{"formula": "gaseous CoF(NH2)", "case": "name: amidofluorocobalt", "xc": "ωB97X-D3(BJ)", "zero point energy (ZPE) [eV]": 0.716, "lowest harmonic wavenumber ν̃_min [1/cm]": 136, "highest harmonic vibrational frequency [1/cm]": 3668}
{"formula": "amorphous In-Ga-Zn oxide (In:Ga:Zn = 1:1:2)", "case": "O atom (neighbours Ga at 1.85 Å (which has 4 O), Ga at 1.86 Å (3 O), In at 2.13 Å (6 O); 2.84 Å from the defect) at an O vacancy (charge +1; the missing O was bonded to 1 Ga and 3 Zn; nearest metals Ga at 1.6 Å, Zn at 2.0 Å, Zn at 2.1 Å, Zn at 2.3 Å and Zn at 3.3 Å)", "xc": "LAK on r2SCAN geometries", "remark": "a learned potential made the glass; this form is never the stable one in HSE06", "s-orbital spin population in the atom's PAW sphere [electrons]": 0.004, "p contribution to the atom's net spin in its projector augmented-wave (PAW) sphere [electrons]": 0.047}
{"formula": "the gas-phase dissociative ionization e⁻ + SiCl3(dmp) → SiCl2(dmp)⁺ + Cl + 2 e⁻", "case": "dmp: 3-dimethylaminopropyl", "xc": "ωB97M-V//ωB97X-D3(BJ)", "remark": "not checked against measurements", "thermochemical threshold at 0 K [eV]": 9.05}
{"formula": "amorphous oxide with a metal composition of In:Ga:Zn = 4:1:1", "case": "O atom (bonded to 2 In and 2 Zn; 2.63 Å from the defect) at an O vacancy holding two H (charge +2; as one H on metal and a hydroxyl; the missing O was bonded to 2 In, 1 Ga and 1 Zn; nearest metals In at 1.6 Å, Ga at 2.4 Å, In at 2.5 Å, Zn at 2.8 Å and In at 3.7 Å)", "xc": "DFT-r2SCAN", "remark": "such values missed their lab check; a learned potential made the glass; the sign means little, as η is near 1", "¹⁷O NMR quadrupolar coupling parameter C_Q [MHz]": -1.28, "EFG asymmetry parameter η": 0.93}
{"formula": "regular network Si-O bond near the interface of a-SiO2 with an a-HfO2 overlayer", "case": "1.3 Å into the amorphous SiO2 from interface 1, total charge 0, reaction: Si-O + H2O → Si-OH + H-O", "xc": "RPBE", "remark": "one path at one site in one model; not checked against measurements", "energy of the reaction-path starting point relative to the neutral site and H2O at infinite separation [eV]": 0.37, "energy of the transition state with respect to the neutral site plus free H2O [eV]": 4.01, "final-state energy on the reaction path, measured from the unreacted neutral site and isolated H2O [eV]": 2.86}
{"formula": "Si dangling bond (backed by two Si and one O) near the interface of SiO2 on Si(001) (model 3)", "case": "0.7 Å into the Si from interface 2, total charge +1, reaction: Si-H → bare Si + H in a nearby bond", "xc": "DFT-HSE06", "remark": "one path at one site in one model; this method missed its lab check", "energy of the transition state relative to the neutral passivated site alone and a hole at the valence edge of Si [eV]": 2.34, "energy of the final state relative to the neutral passivated site alone and a hole at the valence edge of Si [eV]": 1.61}
{"formula": "reaction Ir(CH2CHCH2)3(g) + 21/2 O2(g) → Ir(s) + 9 CO2(g) + 9/2 H2(g) + 3 H2O(g)", "xc": "CCSD(T) with measured sublimation enthalpies", "enthalpy of reaction at 298 K [eV]": -46.86}
{"formula": "amorphous oxide with a metal composition of In:Ga:Zn = 4:2:3", "case": "In atom (neighbours O at 2.02, 2.10, 2.16, 2.18 and 2.20 Å; nearest metal Ga at 3.04 Å; 3.14 Å from the defect) at interstitial H (charge 0; as H on metal; nearest metals Zn at 1.8 Å, Ga at 2.6 Å, Zn at 2.8 Å, In at 2.8 Å and In at 3.1 Å)", "xc": "HSE06 on r2SCAN geometries", "remark": "a learned potential made the glass; the structure isn't a minimum in HSE06; this method's Ga and In couplings were 30 to 70% too small in two measured radicals; the isotropic part lacks core polarization; this form is never the stable one in HSE06", "isotropic hyperfine interaction with the indium-115 nucleus [MHz]": -27.4, "smallest-magnitude principal value of the ¹¹⁵In hyperfine tensor [MHz]": -26.8, "middle eigenvalue of the In-115 hyperfine matrix (ordered by magnitude) [MHz]": -27.0, "¹¹⁵In hyperfine interaction along the principal axis of strongest coupling [MHz]": -28.3}
{"formula": "dissociation step Al(N(CH3)2)2F(ad) → Al(N(CH3)2)2(ad) + F(ad) on the Al/Ir-terminated IrAl(110) slab", "xc": "optB88-vdW//rev-vdW-DF2", "remark": "this method puts whole depositions too far uphill", "ΔrE for separately adsorbed species [eV]": 0.86}
{"formula": "P substituting for Al at the coincidence interface of Al3Sc(111) with N-terminated TiN(111)", "case": "solute coverage 1 atom per 0.87 nm², 1:4 coincidence cell, 0° rotation, TiN strained -3.4% and -3.4%", "xc": "DFT-r2SCAN", "remark": "not checked against measurements; an idealized interface, with no sites tried inside the TiN; the conductor would break within itself first", "E_seg,FS (substitutional site in bulk Al3Sc, solute on the Al3Sc fracture surface, negative if favourable) [eV]": -1.27}
{"formula": "bare Cu(111) substrate", "case": "ordered monolayer of the amine C8H19N (R-NH2 → RNH2*, R = octyl), coverage 4.55 molecules nm⁻², 1 per surface cell", "xc": "r2SCAN+rVV10 on rev-vdW-DF2 geometries", "remark": "this kind of calculation missed its lab check; such changes were mostly too negative", "WF shift vs. uncoated substrate [eV]": -2.90}
{"formula": "interstitial C at the coincidence interface of RuAl(110) with Ti-terminated TiN(111)", "case": "solute coverage 1 atom per 1.64 nm², 13:21 coincidence cell, 11.3° rotation, TiN strained 1.7% and -1.2%", "xc": "RPBE", "remark": "the same calculation in r2SCAN missed its lab check; an idealized interface, with no sites tried inside the TiN; the conductor would break within itself first", "Rice-Wang embrittlement energy per solute atom, signed negative for embrittlers and positive for cohesion enhancers, solute ending up on the RuAl fracture surface [eV]": 0.57}